Calculated properties

| Formula | Case | Method | Remark | Energy above the polar orthorhombic phase (Pca2_1) [meV per formula unit] |
|---|---|---|---|---|
| antipolar orthorhombic (Pbca) ZrO2 with Ca on 6.25% of the cation sites and Mo on 6.25% of the cation sites | stress-free, one quasi-random Zr28Ca2Mo2O64 cell | PBEsol | not checked against measurements | -7.8 |
| antipolar orthorhombic HfO₂ (Pbca) with La substituting 12.5% of cation sites and 3.12% compensating O-site vacancies, dopants ordered plane by plane into adjacent cation planes perpendicular to the polar phase's b axis | Hf₂₈La₄O₆₂ supercell, cell shape and volume relaxed to zero stress | r2SCAN+rVV10 | not checked against measurements | -13.1 |
| non-polar orthorhombic (Pbcn) HfO2 with N on 3.12% of the anion sites and H on 3.12% of the anion sites | Hf₃₂O₆₀N₂H₂ supercell, cell shape and volume relaxed to zero stress | r2SCAN | not checked against measurements | 51.7 |
| sulfur-substituted monoclinic Hf₀.₅Zr₀.₅O₂, space group P21/c, with S on 6.25% of anion sites | fully relaxed Hf₁₆Zr₁₆O₆₀S₄ supercell, one special quasi-random structure | PBEsol | not checked against measurements | -67.6 |
| dual cation-doped m-Hf₀.₅Zr₀.₅O₂ (P21/c) with Al on 6.25% and Gd on 6.25% of cation sites and charge-compensating vacancies on 3.12% of O sites | fully relaxed Hf₁₄Zr₁₄Al₂Gd₂O₆₂ supercell, one special quasi-random structure | HSE06 on r2SCAN+rVV10 geometries | not checked against measurements; a more distorted form of the stress-free monoclinic phase is lower | -50.3 |
| monoclinic P21/c ZrO₂ co-doped with Sr (6.25%) and W (6.25%) on the cation sublattice | fully relaxed Zr₂₈Sr₂W₂O₆₄ supercell, one special quasi-random structure | r2SCAN | not checked against measurements | -30.3 |
| tetragonal (P42/nmc) HfO2 with La on 3.12% of the cation sites and V on 3.12% of the cation sites | stress-free, one quasi-random Hf30LaVO64 cell | r2SCAN | the same calculation in r2SCAN+rVV10 missed its lab check; the tetragonal cell is distorted, and is tetragonal only on average | 26.1 |
| ZrO₂ in the antipolar Pbca structure, dual-substituted on the cation sublattice with 3.12% Ge and 3.12% Ce | fully relaxed Zr₃₀GeCeO₆₄ supercell, one special quasi-random structure | r2SCAN+rVV10 | not checked against measurements | 4.4 |
| HfO₂ in the tetragonal P42/nmc phase with 6.25% silicon and 6.25% tin substitution on the cation sublattice | fully relaxed Hf₂₈Si₂Sn₂O₆₄ supercell, one special quasi-random structure | r2SCAN | the same calculation in r2SCAN+rVV10 missed its lab check; the polar phase is strongly distorted; the tetragonal cell is distorted, and is tetragonal only on average | -32.9 |
| Hf₀.₅Zr₀.₅O₂ in the tetragonal P42/nmc phase with 6.25% calcium and 12.5% tantalum substitution on the cation sublattice | fully relaxed Hf₁₃Zr₁₃Ta₄Ca₂O₆₄ supercell, one special quasi-random structure | r2SCAN+rVV10 | this method missed its lab check; the tetragonal cell is distorted, and is tetragonal only on average | 31.5 |
| ZrO₂ in the tetragonal P42/nmc structure with Ta replacing 6.25% of the cations and N replacing 3.12% of the anions | fully relaxed Zr₃₀Ta₂O₆₂N₂ supercell, one special quasi-random structure | HSE06 on r2SCAN+rVV10 geometries | the same calculation in r2SCAN+rVV10 missed its lab check | 32.3 |
| Hf₀.₅Zr₀.₅O₂ in the tetragonal P42/nmc structure with La replacing 6.25% of the cations and H replacing 3.12% of the anions | fully relaxed Hf₁₅Zr₁₅La₂O₆₂H₂ supercell, one special quasi-random structure | r2SCAN+rVV10 | this method missed its lab check | 45.8 |